Computed values

| formula | symmetry | system | functional | (S²σ/τ)_max at room temperature [×10¹⁰ W/(m K² s)] | (S²σ/τ)_max at T = 600 K [×10¹⁰ W/(m K² s)] | (S²σ/τ)_max at T = 900 K [×10¹⁰ W/(m K² s)] |
|---|---|---|---|---|---|---|
| Sc₂YN₃ | No. 164 | free holes | HSE06 + SOC | 9.4 | 28 | 53 |